Computed values

We ran MACE-MPA-0 (machine-learned potential) on rhombohedral Pd9Te16N2 [R3m, no. 160] (far pair) and found that its interaction energy of the pair (negative for attraction) is -0.170 eV.